{"formula": "amorphous InGaZnO4 of low density (4.75 g/cm³)", "case": "O atom (bonded to 2 Ga and 1 Zn at 1.86 to 2.03 Å), defect-free, quenched sample 3", "xc": "DFT-r2SCAN", "remark": "such values missed their lab check; a learned potential made the glass", "C_Q (e²qQ/h) of ¹⁷O [MHz]": 5.73, "quadrupolar asymmetry parameter η_Q": 0.28}